YPt₄Au (space group F4̄3m, No. 216); r2SCAN meta-GGA; unscreened Drude plasma frequency ħω_p: 5.26 eV; solar absorptivity of the opaque material: 38 %; daylight transmittance of a 10 nm film: 18 %; ⟨ε2^inter⟩ (800–2500 nm): 34
Bi4Pd6O19 (space group I23); r2SCAN meta-GGA; unscreened Drude plasma frequency ħω_p: 1.12 eV; lowest plasmon excitation energy: 9.68 eV; solar absorptivity of the opaque material: 67 %; daylight transmittance of a 10 nm film: 43 %; ⟨ε2^inter⟩ (800–2500 nm): 4.5
ZrTaAlC (space group P3̄m1, No. 164); r2SCAN meta-GGA; unscreened Drude plasma frequency ħω_p: 3.35 eV; lowest unscreened intraband plasma energy over electric-field directions: 2.46 eV; lowest plasmon excitation energy: 18.78 eV; solar absorptivity of the opaque material: 49 %; daylight transmittance of a 10 nm film: 31 %; spectral width of the hyperbolic regime: 0.00 eV
Sc₄Ru₂CuIn (space group R3̄m, No. 166); r2SCAN meta-GGA; unscreened Drude plasma frequency ħω_p: 4.26 eV; lowest unscreened intraband plasma energy over electric-field directions: 4.18 eV; lowest plasmon excitation energy: 13.53 eV; solar absorptivity of the opaque material: 45 %; daylight transmittance of a 10 nm film: 29 %; spectral width of the hyperbolic regime: 0.00 eV
LaAg₂Si₂ (space group I4/mmm, No. 139); r2SCAN meta-GGA; unscreened Drude plasma frequency ħω_p: 4.33 eV; lowest unscreened intraband plasma energy over electric-field directions: 4.25 eV; lowest plasmon excitation energy: 13.48 eV; solar absorptivity of the opaque material: 48 %; daylight transmittance of a 10 nm film: 29 %; spectral width of the hyperbolic regime: 0.00 eV
La₂Ag₃Au (space group Pmm2, No. 25); r2SCAN meta-GGA; unscreened Drude plasma frequency ħω_p: 4.27 eV; lowest unscreened intraband plasma energy over electric-field directions: 3.72 eV; lowest plasmon excitation energy: 10.52 eV; Q_LSP (−ε′/ε″) at 633 nm: 0.97; solar absorptivity of the opaque material: 34 %; daylight transmittance of a 10 nm film: 41 %
YNiGa₆ (space group P4/mmm, No. 123); r2SCAN meta-GGA; unscreened Drude plasma frequency ħω_p: 5.16 eV; lowest unscreened intraband plasma energy over electric-field directions: 3.92 eV; lowest plasmon excitation energy: 14.64 eV; solar absorptivity of the opaque material: 36 %; daylight transmittance of a 10 nm film: 16 %; spectral width of the hyperbolic regime: 0.00 eV
BaAu₄In₂Al (space group R3̄m, No. 166); r2SCAN meta-GGA; unscreened Drude plasma frequency ħω_p: 5.24 eV; lowest unscreened intraband plasma energy over electric-field directions: 2.27 eV; lowest plasmon excitation energy: 10.50 eV; Q_LSP (−ε′/ε″) at 633 nm: 0.29; solar absorptivity of the opaque material: 31 %; daylight transmittance of a 10 nm film: 18 %